Crystal  Symmetry  System  Theory  Remark  Configurational energy (P-6m2 ordering taken as zero) [meV atom⁻¹]
orthorhombic NiCu  Pmmn  -  MACE-MPA-0 (machine-learned potential)  -  -0.776
orthorhombic ordered Ta0.5Nb0.5C  Pmm2  -  MACE-MPA-0 (machine-learned potential)  -  -13.26
WSSe  P-3m1  -  SevenNet-l3i5+D3(BJ) (machine-learned potential)  -  11.62
hexagonal LaIBr  P63mc  -  optB88-vdW  doubtful: it includes the strain energy of another functional's geometry  -1.064
trigonal WMo2N3  P-3m1  -  GGA-PBE  doubtful: it includes the strain energy of another functional's geometry  -1.597
orthorhombic RhCu  Pmma  -  PET-OMat-S (machine-learned potential)  -  24.72
trigonal ScTaInC  P3m1  P3m1 atomic arrangement with 33% mixed pairs  GGA-PBE  doubtful: it includes the strain energy of another functional's geometry  -3.741
trigonal MoSSe  P-3m1  -  r2SCAN meta-GGA  doubtful: it includes the strain energy of another functional's geometry  -3.227
hexagonal GeHfO4  P63mc  P3m1 atomic arrangement with 100% mixed pairs  GGA-PBEsol  -  -18.67
VMnAlC  P3m1  P3m1 order with 33% unlike pairs  GGA-PBEsol  doubtful: it includes the strain energy of another functional's geometry  3.501
GeTiO4  P63mc  -  LDA+U  -  -17.67
Mo2SSe3  P-3m1  P-3m1 order with 20% unlike pairs  GGA-PBE  doubtful: it includes the strain energy of another functional's geometry  -1.721
trigonal ordered NiSe0.25Te0.75  P-3m1  P-3m1 atomic arrangement with 25% mixed pairs  optB86b-vdW  doubtful: it includes the strain energy of another functional's geometry  4.260
orthorhombic ordered Hf0.5Zr0.5N  Pmma  -  DFT-LDA  doubtful: it includes the strain energy of another functional's geometry  3.263
orthorhombic AgRu  Pmmn  -  GGA-PBE  doubtful: it includes the strain energy of another functional's geometry  -98.56
MoSeTe  P63mc  -  rev-vdW-DF2  -  -7.368
β-LiPb  Pm-3m  -  PET-MAD-S 1.6 (machine-learned potential)  -  -59.57
trigonal ordered GaSe0.5S0.5  P3m1  -  rev-vdW-DF2  doubtful: it includes the strain energy of another functional's geometry  0.042
LaIr3GeSi  P6/mmm  -  r2SCAN meta-GGA  doubtful: it includes the strain energy of another functional's geometry  -10.09
orthorhombic NbVN2  Pmma  -  vdW-DF-cx  doubtful: it includes the strain energy of another functional's geometry  -13.97
hexagonal VMo2N3  P63/mmc  -  revPBE  doubtful: it includes the strain energy of another functional's geometry  -12.91